First-principles data

Compound  Case  Method  Remark  Result
a-InGaZnO4 with an OH site density of 6.9 sites/nm²  methoxo(methyl)bis(methylcyclopentadienyl)hafnium adsorbed, 1.16 nm² surface unit cell  r²SCAN+rVV10  one patch of a glass that a learned potential made; the slab has a lower form  shortest distance from the molecule's Hf to the surface's O 2.20 Å; shortest distance from the molecule's O to the surface's Ga 1.95 Å; elongation of the molecule's most stretched Hf-O bond on adsorption 13 %; net Bader charge of the adsorbed molecule 0.07 e
a-SiO2 with an OH site density of 4.1 sites/nm²  HfCl4 adsorbed on a full inhibitor layer of (dimethylamino)dimethyl(octyl)silane (bound by SiMe2(nOct)(NMe2) + H* → SiC10H23* + C2H7N; 2.8 per nm²), less one molecule per cell,, 1.45 nm² surface unit cell  r²SCAN+rVV10  one patch of a glass that a learned potential made; the reference layer relaxed to a lower form; the slab has a lower form  shortest distance from the molecule's Hf to the surface's O 2.25 Å; height of the precursor's Hf above the undisturbed layer's top heavy atom -5.9 Å; net Bader charge of the adsorbed molecule -0.06 e